Computed values

| formula | symmetry | method | atomic volume [Å³ per atom] |
|---|---|---|---|
| Tl2HgSiS4 | I-42m | HSE06 | 25 |
| tetragonal La2Ge2Br | #141 | r2SCAN | 29 |